DFT results

Compound & Case & Method & Remark & log10[k(100 °C)/s⁻¹] & log10[k(200 °C)/s⁻¹] & log10[k(300 °C)/s⁻¹] & log10[k(400 °C)/s⁻¹] \\
\hline
amorphous SiO$_2$ with an areal OH density of 4.1 groups/nm² & reaction O-H* + (O)2GaEt* → (O)3Ga* + C2H6 (later ligand exchange; following O-H* + GaEt3 → O-GaEt2* + C2H6 and then O-H* + O-GaEt2* → (O)2GaEt* + C2H6; the grafted Ga is bonded to two O of the surface), 1.45 nm² cell & transition-state theory on r2SCAN+rVV10 & this method missed its lab check on barriers; may be largely strain; one patch of a glass that a learned potential made & -10.3 & -5.5 & -2.4 & -0.2 \\